Computed values

formula & space group & system & theory & remark & result \\
\hline
amorphous In2O3 & - & In atom (bonded to 6 O at 2.12 to 2.23 Å) (the higher in coupling of 2 such), defect-free, melt-quenched sample 6 & DFT-r2SCAN & such values missed their lab check, which had only other elements; a learned potential made the glass & ¹¹⁵In quadrupolar coupling constant C_Q 96 MHz; asymmetry η_Q of the quadrupole coupling tensor 0.41 \\
non-crystalline Ga-Zn oxide of metal composition Ga:Zn = 2:1 & - & O atom (neighbours Ga at 1.89 Å (which has 5 O), Zn at 1.91 Å (4 O), Ga at 1.92 Å (5 O); 3.2 Å from the defect) at interstitial H (charge -1; as H on metal; nearest metals Ga at 1.6 Å, Zn at 1.8 Å, Ga at 3.0 Å, Ga at 3.1 Å and Ga at 3.2 Å) & HSE06 on r²SCAN geometries & such values missed their lab check; a learned potential made the glass; usually not the lowest form at this charge; includes a lasting rearrangement of the glass & electric quadrupole coupling constant C_Q of the O-17 nucleus 4.63 MHz; asymmetry η_Q of the quadrupole coupling tensor 0.24 \\
GaMe3 adsorbed on AlN(10-10), with one OH on each top Al and one H on each top N & - & molecular adsorption, coverage 1.08 nm⁻² & r²SCAN+rVV10 & the surface is metastable, as it has a lower form & shortest Ga_ads–O_surf bond distance 2.10 angstrom; largest Ga-C bond length change upon adsorption 0.043 angstrom \\
HfO2 (polar orthorhombic, No. 29) doped with Gd on 6.25% of cation sites and F on 3.12% of anion sites & - & fully relaxed, one Hf30Gd2O62F2 SQS, uniform switching through the tetragonal P4_2/nmc structure & DFT (LDA) & the same calculation in r2SCAN+rVV10 missed its lab check; the tetragonal structure is distorted; real films switch at far lower fields & intrinsic E_c from the steepest slope of the path (forward) 16.6 MV/cm; intrinsic coercive field from max. dE/dP along the path, backward switching 17.2 MV/cm \\
the gas-phase dissociation CrCp(CO)2(NO)⁺ → CrCp(CO)2 + NO⁺ & - & - & ωB97M-V//ωB97X-D3(BJ) & not checked against measurements; far from the other functionals; the double hybrid and the other functionals disagree; spin-contaminated & E_diss at 0 K 4.41 eV \\
TiSi2 & Fddd & free-standing 0.87 nm thick (111) film, with a the shortest axis and c the longest, 14 atomic layers, both faces Si-terminated and cut 0.28 Å above the next Si layer, with 4.4 O atoms/nm² adsorbed in an ordered layer on the top face, 300 K, current along [10-1] & DFT-r2SCAN & not checked against measurements; partly reconstructed from the ideal cut & ballistic conductance per width G/W at -0.2 eV relative to the Fermi level 4.00 G₀/nm; ballistic conductance per width G/W at -0.1 eV relative to the Fermi level 3.99 G₀/nm; ballistic conductance per width G/W at +0.1 eV relative to the Fermi level 3.25 G₀/nm; ballistic conductance per width G/W at +0.2 eV relative to the Fermi level 3.22 G₀/nm \\
*Co(CO)3(NO) + *O → *Co(CO)2(NO) + *CO2 on Co(0001) & - & - & harmonic transition-state theory on r²SCAN+rVV10//rev-vdW-DF2 & the same calculation in rev-vdW-DF2 missed its lab check on barriers; a ligand is bound by another atom than usual; its magnetic state may differ from rev-vdW-DF2's; the path's real top is probably higher; only an estimate, as no saddle converged & lg(k_rev/s⁻¹) at 300 °C, site-normalised, unit coverages 5.0 \\
monoclinic hafnium(IV) oxide & - & Sc_{Hf}–Cu_{i} complex, spin-1/2 center with charge +1 and roughly C1 symmetry & DFT-HSE06 & - & summed spin population Σρ(Cu) 0.65 electrons; summed spin population Σρ(Hf) 0.00 electrons; summed spin population Σρ(O) 0.36 electrons; summed spin population Σρ(Sc) -0.01 electrons \\
C & Fd-3m & Mo on C's site, charge +2, Mo relaxed off the site, no free-carrier scattering, 1e20 defects/cm³ & PBEsol (partly with r²SCAN force constants) + T-matrix and Boltzmann transport & the same calculation in r2SCAN missed its lab check on dopants that give free carriers; from a small supercell, whose images affect the defect strongly & mode-averaged phonon-defect scattering rate at 4 THz with only the interatomic force constants (IFCs) perturbed 0.54 ns⁻¹; mode-averaged phonon-defect scattering rate at 6 THz with only the interatomic force constants (IFCs) perturbed 2.9 ns⁻¹; mode-averaged phonon-defect scattering rate at 8 THz with only the interatomic force constants (IFCs) perturbed 11 ns⁻¹; mode-averaged phonon-defect scattering rate at 12 THz with only the interatomic force constants (IFCs) perturbed 110 ns⁻¹; mode-averaged phonon-defect scattering rate at 16 THz with only the interatomic force constants (IFCs) perturbed 180 ns⁻¹; mode-averaged phonon-defect scattering rate at 24 THz with only the interatomic force constants (IFCs) perturbed 170 ns⁻¹ \\
ferroelectric orthorhombic (Pca2_1) Hf0.5Zr0.5O2(111) sandwiched between short-circuited Ir(111) electrodes & - & 6 cation planes thick, ordered alloy, fcc Ir strained to fit the film, abrupt single-domain model, polarization counted from cubic fluorite, with 1/2 O added for each outermost cation at its top interface & PBEsol with a finer k-mesh on r²SCAN+rVV10 geometries & not checked against measurements & areal energy difference ΔE/A (polarised up minus polarised down) -0.54 J/m^2 \\
tetragonal ordered In0.5Al0.5P & P-4m2 & Cr_{In} defect & DFT-HSE06 & - & nearest-neighbour distance d_NN of Cr (neighbour: P), charge -2 2.46 angstrom; Cr displacement from the ideal lattice site, charge state -2 0.02 angstrom \\
perovskite-type RbTaO3 & - & stress-free, space group Amm2, pseudocubic axes a ≤ b ≤ c & DFT-PBEsol & the same calculation in r2SCAN+rVV10 missed its lab check; functionals disagree on whether it's polar; the cell is polar, so this may be a frozen ferroelectric's response; its symmetry isn't settled; one mode may be slightly unstable; the soft mode is very sensitive to the pseudopotentials & ratio of the soft-mode dielectric strength to the ionic permittivity along b 0.37; soft-mode fraction of the ionic dielectric tensor component ε_ion,cc 0.37 \\
the reaction Al(C2H5)2(CH3O)* → Al(C2H5)(CH3O)* + C2H5* on Al-terminated D023-ZrAl3(110) & - & - & harmonic transition-state theory on RPBE//rev-vdW-DF2 & - & log10(k_f/s⁻¹) at 200 °C 11.0; log10(k_f/s⁻¹) at 300 °C 11.2; log10(k_f/s⁻¹) at 400 °C 11.4; lg(k_rev/s⁻¹) at 300 °C, site-normalised, unit coverages 7.0; log10 of the reactive sticking probability at 300 °C -0.8 \\
reaction H2* → 2 H* on Ru(10-15) precovered with 1.2 cymene per nm² & - & 1.69 nm² cell, cymene: p-cymene & harmonic transition-state theory on rev-vdW-DF2 & this method missed its lab check on clean surfaces' barriers & lg(k_rev/s⁻¹) at 300 °C, site-normalised, unit coverages 4.0; log10(reaction probability per collision from the gas) at 300 °C, site blocking by the layer ignored 0.0 \\
Ta atom dissolved interstitially in amorphous SiO2 & - & q = +1, E_F = E_g/2 above the VBM, average of the lowest-energy sites of all cells & DFT-r2SCAN & not checked against measurements; a learned potential made the glass & insertion energy relative to bulk Ta 3.40 eV; formation energy with μ_Ta set to the energy of an isolated Ta atom -4.51 eV \\
O vacancy with added H near the Al2O3/In-terminated InAs(001) interface & - & 0.4 Å into the amorphous Al2O3 from interface 1, the upper cation-terminated (001) face of InAs against Al2O3 & DFT-r2SCAN & one site in one model; includes a wider rearrangement of the stack; not checked against measurements & binding energy with respect to atomic H (positive = exothermic binding), q = +1 → +1 3.22 eV \\